Simulation summary

Q: What does DFT (r2SCAN) give for the Σ25 (710)[001] symmetric tilt grain boundary in fcc Rh (remark: this method missed its lab check)?
A: The grain boundary energy is 1.54 J/m² and the excess volume per area is 0.28 Å.

Q: What does hybrid DFT (HSE06) give for the (1̄03) twin boundary in the monoclinic phase of HfO₂ (remark: not checked against measurements; a lower structure may exist; may depend on the cell's size)?
A: The grain boundary energy is 1.495 J/m².

Q: What does RPBE give for the Σ7 (21-30) twin boundary in WC-type TaN (remark: not checked against measurements; a lower structure may exist)?
A: The grain boundary energy is 1.571 J/m².

Task: estimate the RPBE result for the Σ83 (735)[11-2] symmetric tilt grain boundary in CsCl-type RhAl (remark: not checked against measurements).
Answer: grain boundary energy 1.346 J/m²

Task: estimate the DFT (PBEsol) result for the Σ57 (227)[1-10] symmetric tilt grain boundary in bcc W (remark: the same calculation in r2SCAN missed its lab check).
Answer: grain boundary energy 2.675 J/m²

Task: estimate the DFT (r2SCAN) result for the asymmetric 52.2° grain boundary (3 -4 0)/(2 -11 10) (Σ75) in CsCl-type NiAl (remark: not checked against measurements; may depend on the cell's size).
Answer: grain boundary energy 1.31 J/m²

Task: estimate the RPBE result for the Σ7 (321)[-111] symmetric tilt grain boundary in rock-salt ZrN (remark: not checked against measurements).
Answer: grain boundary energy 2.087 J/m²

Task: estimate the DFT (r2SCAN) result for the Σ9 (771)/(-5-57)[1-10] asymmetric tilt grain boundary in fcc Au (remark: this method missed its lab check; a lower structure may exist; may depend on the cell's size).
Answer: grain boundary energy 0.319 J/m² and excess volume per area 0.37 Å

Q: What does DFT (r2SCAN) give for the asymmetric 21.8° grain boundary (1 -5 3)/(1 -17 5) (Σ21) in bcc Mo (remark: not checked against measurements)?
A: The grain boundary energy is 2.13 J/m².

Q: What does DFT (PBEsol) give for the asymmetric 50.1° grain boundary (2 -3 0)/(-2 8 -7) (Σ39) in fcc Al (remark: not checked against measurements; a lower structure may exist; sensitive to the k-points)?
A: The grain boundary energy is 0.57 J/m².

Task: estimate the hybrid DFT (HSE06) result for the Σ43 (335)[1-10] symmetric tilt grain boundary in diamond-cubic C (remark: not checked against measurements).
Answer: grain boundary energy 2.197 J/m²

Q: What does DFT (PBEsol) give for the asymmetric 35.4° grain boundary (1 -4 1)/(-11 -4 5) (Σ27) in fcc Ag (remark: not checked against measurements)?
A: The grain boundary energy is 0.7 J/m².

Q: What does RPBE give for the Σ27 (552)[1-10] symmetric tilt grain boundary in bcc Fe (remark: the same calculation in r2SCAN missed its lab check)?
A: The grain boundary energy is 1.629 J/m².

Task: estimate the DFT (r2SCAN) result for the Σ83 (119)[1-10] symmetric tilt grain boundary in rock-salt TaC (remark: not checked against measurements).
Answer: grain boundary energy 2.034 J/m² and excess volume per area 0.53 Å

Task: estimate the RPBE result for the Σ99(771)[11̄0] symmetric tilt CSL boundary in face-centred cubic Ir (remark: the same calculation in r2SCAN missed its lab check).
Answer: grain boundary energy 1.237 J/m²

Task: estimate the RPBE result for the asymmetric 71° grain boundary (1 0 1)/(-4 3 -5) in D022 Al3Ti (remark: not checked against measurements).
Answer: grain boundary energy 1.24 J/m²